Computed values

[DFT-PBEsol] Al4PdNi3 [R3]: density of states within about 0.4 eV of the Fermi level = 0.361 states/eV per atom, energy of mixing from PdAl and NiAl in the P213 structure = 21.99 meV/atom
[DFT (LDA)] BaAuGe [P63/mmc], Rb substituting for Ba, 12.5% Rb: density of states within about 0.4 eV of the Fermi level = 0.687 states/eV per atom
[DFT-PBEsol] Co2CuSn4 [R-3m], (10-11) surface, 10.5 Å film: work function = 4.39 eV
[DFT-PBEsol] Sn8AuAg [P2/c]: volume = 24.9 Å³/atom